Calculated properties

- MoFe4 (I4/m, #87), (101)-oriented surface, 7.9 Å thick film: DFT (r2SCAN) (remark: doubtful) mean NN distance 2.431 angstrom, extent of the slab's atomic coordinates along the surface normal 7.181 angstrom, closest atom–atom distance 2.369 angstrom
- CdSnZn2Te4 (I-4, #82), (100)-oriented surface, 16.3 Å thick film: hybrid DFT (HSE06) mean NN distance 2.690 angstrom, extent of the slab's atomic coordinates along the surface normal 16.02 angstrom, closest atom–atom distance 2.519 angstrom